At the r2SCAN on PBEsol geometries level, randomly distributed Nb_Sc substitutional defects in Al3Sc (Pm-3m) (2.9 defects per 100 lattice sites, i.e. 12% of the Sc sublattice) shows an estimated relative weight of Sc states in the Fermi-level PDOS of 57 %, an estimated relative weight of Al states in the Fermi-level PDOS of 28 % and an estimated relative weight of Nb states in the Fermi-level PDOS of 14 %. At the r2SCAN+rVV10 level, the etch step *SnF + HF(g) → *SnF-F + H (on 1 O) (HF splitting its H-F bond; once the site has reacted with 1 HF) on bare (110) surface of rutile SnO2 (cell area 1.29 nm²) (remark: sensitive to the slab's thickness) shows a ZPE correction to Ea (adsorbed state → TS) of 0.01 eV, a ZPE correction to ETS (referenced to the separated reactants) of 0.07 eV, a ΔZPE for reactant adsorption of 0.06 eV and a ΔZPE of reaction, from isolated reactants to product of 0.10 eV.